Simulation summary

Within MACE-MPA-0 (machine-learned potential), InYCu4 in F-43m, no. 216 is found to have a lowest optical phonon at the zone centre (negative if imaginary) of 96.32 cm⁻¹.
Within GGA-PBEsol, TiAg in Pmma, no. 51 is found to have a lowest optical phonon at the zone centre (negative if imaginary) of 93.39 cm⁻¹.
Sn4SSeTe2 in R-3m, no. 166 (at 6 GPa) was studied in LDA, where its lowest optical phonon at the zone centre (negative if imaginary) equals 59.14 cm⁻¹.
Within r²SCAN, wurtzite boron phosphide (uniaxially strained by -3.6% along [0001], zero transverse strain) is found to have a lowest optical phonon at the zone centre (negative if imaginary) of 212.1 cm⁻¹, a mean electronic relative permittivity of 8.662, a long-wavelength refractive index (mean over directions) of 2.943 and a birefringence (extraordinary less ordinary index) of 0.028. As measured, unstrained BP (zinc-blende, F-43m) has an electronic permittivity of 8.2. As measured, unstrained BP (zincblende, F-43m) has a refractive index of 3.1 (300 K).
Mo4InGeC2 in P-6m2, no. 187 was studied in GGA-PBEsol, where its lowest optical phonon at the zone centre (negative if imaginary) equals 73.66 cm⁻¹, its resistivity from phonons at 300 K (in the basal plane) equals 23.70 μΩ cm, its resistivity from phonons at 300 K (along c) equals 130.7 μΩ cm, its electron-phonon coupling constant λ equals 0.626 and its electrons' mean free path at 300 K equals 3.562 nm.
NbW3 in P4/mmm was studied in GGA-PBEsol, where its lowest optical phonon at the zone centre (negative if imaginary) equals 129.6 cm⁻¹, its resistivity from phonons at 300 K (in the basal plane) equals 3.820 μΩ cm, its resistivity from phonons at 300 K (along c) equals 3.909 μΩ cm, its electron-phonon coupling constant λ equals 0.202 and its electrons' mean free path at 300 K equals 23.84 nm.
Within GGA-PBEsol, CdIn4As4S in R3m is found to have a lowest optical phonon at the zone centre (negative if imaginary) of 29.04 cm⁻¹, a mean lattice thermal conductivity at 300 K of 13.93 W/(m K), a lattice thermal conductivity across the c axis at 300 K of 15.04 W/(m K) and a mean lattice thermal conductivity at 300 K with a single isotope of each element of 14.05 W/(m K).
WIr3O8 in R-3, no. 148 was studied in PET-MAD-S 1.6 (machine-learned potential), where its lowest optical phonon at the zone centre (negative if imaginary) equals 78.41 cm⁻¹.
Within GGA-PBEsol, CoB (cobalt monoboride) in P63/mmc, no. 194 is found to have a lowest optical phonon at the zone centre (negative if imaginary) of 280.7 cm⁻¹.
Within r²SCAN, Al2PSb in Pmc21, no. 26 is found to have a lowest optical phonon at the zone centre (negative if imaginary) of 58.27 cm⁻¹, a mean lattice thermal conductivity at 300 K of 32.23 W/(m K) and a mean lattice thermal conductivity at 300 K with a single isotope of each element of 32.76 W/(m K).
MgScZnPt in P4mm, no. 99 was studied in PET-MAD-S 1.6 (machine-learned potential), where its lowest optical phonon at the zone centre (negative if imaginary) equals 100.2 cm⁻¹.
LuFCl2 in C2/c (at 12 GPa) was studied in GGA-PBEsol, where its lowest optical phonon at the zone centre (negative if imaginary) equals 97.90 cm⁻¹, its mean electronic relative permittivity equals 3.946 and its long-wavelength refractive index (mean over directions) equals 1.987.